r2SCAN+SOC gives monoclinic Zr-Cu-Ga compound Zr2Cu2Ga3 (P2_1/m) (remark: doubtful: the average over energy may be far from the value at the Fermi level itself, and can even change the other way) a density of states within about 0.4 eV of the Fermi level of 0.343 states/eV per atom.